Calculated properties

We ran PBEsol on a (100)-oriented film of TiO2 (titanium oxide) (about 9 Å thick) and found that its conduction band minimum below the vacuum level is 5.30 eV.

We ran PBEsol on a (010) slab of orthorhombic Ag2GeS3 (space group No. 36) (10.4 Å film) and found that its conduction band minimum below the vacuum level is 4.63 eV.

We ran PBE+D3(BJ) on an atomically thin sheet of rhombohedral InSbSe3 (space group No. 160) (1 layer) (remark: doubtful) and found that its conduction band minimum below the vacuum level is 5.04 eV.

When a (010) slab of orthorhombic In3PAsSb (space group No. 44) (4.4 Å film) is calculated with PBE, the conduction band minimum below the vacuum level is 3.82 eV.

We ran HSE03 on a (11-20) slab of rhombohedral Be3CdS3Se (space group No. 160) (5.4 Å film) and found that its conduction band minimum below the vacuum level is 3.80 eV.

When an atomically thin sheet of orthorhombic ordered W0.5Mo0.5Se2 (space group No. 59) (2 layers) is calculated with r2SCAN+D3(BJ)-ATM, the conduction band minimum below the vacuum level is 3.88 eV.

When an atomically thin sheet of alpha-TiNBr (2 layers) is calculated with r2SCAN+rVV10, the conduction band minimum below the vacuum level is 5.68 eV.

When a (010) slab of monoclinic InAl2AsBi2 (space group No. 8) (4.5 Å film) is calculated with r2SCAN, the conduction band minimum below the vacuum level is 3.47 eV.

As measured, Ta2O5 (phase not stated) has an electron affinity of 3.3 eV. When the (110) surface of Ta2O5 (space group Cmmm) (11.0 Å film) is calculated with LDA, the conduction band minimum below the vacuum level is 4.48 eV.

When a (11-20) slab of rhombohedral SrSnSe2 (strontium tin selenide) (space group No. 166) (4.4 Å film) is calculated with PBE, the conduction band minimum below the vacuum level is 2.40 eV.

We ran PBE+D3(BJ) on a (11-20) slab of rhombohedral Ga2NAs (space group No. 160) (3.6 Å film) and found that its conduction band minimum below the vacuum level is 3.92 eV.

We ran vdW-DF2 on a (001) slab of monoclinic ordered Hf0.5Zr0.5O2 (space group No. 14) (10.7 Å film) and found that its conduction band minimum below the vacuum level is 3.28 eV.

When a (100) slab of orthorhombic Pb3Se2Te (space group No. 71) (8.9 Å film) is calculated with PBEsol, the conduction band minimum below the vacuum level is 3.88 eV.

We ran LDA on a (100) slab of tetragonal Sr2HfSnO6 (strontium hafnium tin oxide) (space group No. 87) (8.5 Å film) and found that its conduction band minimum below the vacuum level is 3.71 eV.

When a sheet of Ga2TeSe (space group P3m1) (1 layer) is calculated with HSE06@PBE (remark: doubtful), the conduction band minimum below the vacuum level is 3.50 eV.

We ran r2SCAN on a (111) slab of diamond-cubic Ge (9.8 Å film, hydrogen-capped) and found that its conduction band minimum below the vacuum level is 3.74 eV.